DFT results

r²SCAN gives CaBa2O3 (P-3m1, trigonal) a barium 5p occupation number per atom of 5.9, an occupied Ba 5p band center relative to the valence band maximum of -10.81 eV, an oxygen 2p occupation number per atom of 5.4 and an occupied O 2p band center relative to the valence band maximum of -0.86 eV.

r²SCAN predicts that Sn3Pd4ScCa2 (P-4m2, tetragonal) has a tin 5p occupation number per atom of 3.2 and a barycentre of the filled part of the Sn 5p band referenced to the Fermi energy of -2.74 eV.